Calculated properties

- Sc5SnS4 in I4/m, #87, lattice fixed to that of Sc5SnSe4: GGA-PBEsol calculated electronic band gap 0.00 eV
- GaSe2 in P1, #1, ε_[100] = +0.8%, uniaxial: SCAN calculated electronic band gap 0.91 eV
- Ir3AgCu4 in Cm, #8, +0.5% isotropic strain within the (001) plane: HSE06 calculated electronic band gap 0.00 eV
- CoAu7Si2 in I4/mmm, #139: GGA-PBEsol calculated electronic band gap 0.00 eV